Computed values

strontium gold germanide SrAu2Ge2 (space group P4/nmm, No. 129)
functional: r2SCAN
hyperbolic bandwidth: 0.00 eV
interband ε_2 averaged over 800–2500 nm: 32